With r2SCAN+rVV10, harmonic, we obtain for BaCsI3 in P4/nmm a r2SCAN wavenumber of the lowest Γ-point optical phonon (negative when imaginary) of 25 cm^-1, an ω_max(Γ) (r2SCAN, no LO-TO splitting) of 103 cm^-1, a r2SCAN frequency of the softest cell-doubling mode (imaginary shown as negative) of 12 cm^-1, a wavenumber of the largest imaginary mode at the r²SCAN level (written as negative, 0 if absent) of 0 cm^-1, a r²SCAN maximum phonon frequency ω_max of 112 cm^-1 and a mean phonon wavenumber at the r²SCAN level of 63 cm^-1.
With r2SCAN, we obtain for Ca2ScAsS2 in I4/mmm a ΔHf of -2.11 eV per atom.
With DD-r2SCANH with spin-orbit coupling, we obtain for AcBr3 in P63/m an offset of the lowest direct gap above the band gap computed with DD-r²SCANH of 0.00 eV.
Calculations on HgSCN in C2/m with HSE06 yield a theoretical lowest direct bandgap of 3.49 eV.